DFT results

1. orthorhombic La4NiO8 (space group Cmmm): PBEsol CBM effective mass 2.12 m_e
2. tetragonal Rb2CuBr7 (space group I4/mmm): r2SCAN CBM effective mass 0.27 m_e
3. Li2InICl2 (space group I-42m): PBEsol CBM effective mass 0.48 m_e
4. petzite (Ag3AuTe2): r2SCAN+D3(BJ) CBM effective mass 0.27 m_e
5. beta-Mg2P2O7 (space group C2/m): mTASK CBM effective mass 0.49 m_e
6. tetragonal carbon dioxide (space group P4_2/mnm), 0.5 GPa: PBEsol+D3 CBM effective mass 0.75 m_e
7. rhombohedral ordered Ge1.5Si1.5N4 (space group R3), uniaxially strained by +3% along [0001], zero transverse strain: GLLB-SC CBM effective mass 0.32 m_e
8. AgTaO3 (space group Pm-3m): PBEsol CBM effective mass 0.32 m_e
9. C7H5Br2NO2 (space group P-1): r2SCAN+rVV10 (remark: doubtful) CBM effective mass 5.29 m_e
10. monoclinic ordered Cs0.5K0.5O (space group C2/c): LDA CBM effective mass 0.85 m_e
11. monoclinic BaSrZr3O8 (space group Cm): r2SCAN CBM effective mass 1.71 m_e
12. trigonal Ba3SrNb2O9 (space group P-3m1): r2SCAN (remark: doubtful) CBM effective mass 0.93 m_e